Simulation summary

compound & system & functional & remark & Bader charge of that N [e] \\
\hline
N-doped amorphous In-Zn-O (one N_O, In:Zn = 1:2) & 0 charge state, N coordinated to one Zn at 1.88 Å and two In at 2.05 and 2.11 Å & DFT-r2SCAN & a learned potential made the glass & -1.13 \\
N-doped amorphous In-Ga-O (one N_O, In:Ga = 1:5) & q = 0, N bound to Ga (1.90 Å), Ga (1.97 Å) and Ga (1.98 Å) & DFT-r2SCAN & a learned potential made the glass & -1.17 \\
N_O defect in amorphous InGaZnO$_4$ & 0 charge state, N coordinated by two Ga (1.90, 1.93 Å) and one In (2.27 Å) & DFT-r2SCAN & a learned potential made the glass & -1.13 \\
O-site N dopant in amorphous InGaZnO (In/Ga/Zn = 4/1/1) & charge 0, with N bonded to Ga at 1.99 Å, Zn at 2.10 Å, In at 2.12 Å, In at 2.26 Å & DFT-r2SCAN & a learned potential made the glass & -1.26 \\
O-site N dopant in amorphous InGaZnO (In/Ga/Zn = 2/2/1) & 0 charge state, N coordinated by two Ga (1.86, 1.89 Å) and one In (2.16 Å) & DFT-r2SCAN & a learned potential made the glass & -1.19 \\
N on O's site in amorphous In2O3 & charge 0, with N bonded to In at 2.13 Å, In at 2.13 Å, In at 2.21 Å & DFT-r2SCAN & a learned potential made the glass & -1.14 \\
O-site N dopant in amorphous InGaZnO (In/Ga/Zn = 2/3/1) & 0 charge state, N coordinated by two Ga (1.89, 2.04 Å) and one In (2.15 Å) & DFT-r2SCAN & a learned potential made the glass & -1.12 \\
N-doped amorphous Ga-Zn-O (one N_O, Ga:Zn = 5:1) & 0 charge state, N coordinated by two Ga (1.90, 1.92 Å) and one Zn (2.02 Å) & DFT-r2SCAN & a learned potential made the glass & -1.16 \\